Q: What does r²SCAN+D3(BJ)-ATM give for C_i^0 in Si11C (P-4m2, #115) (48-atom simulation cell)?
A: The average DOS within approximately ±0.4 eV of the Fermi level is 0.098 states/eV per atom.

Q: What does MACE-MPA-0 (machine-learned potential) give for Co3Cu2Al2 (R3m, #160)?
A: The K0 is 142 GPa.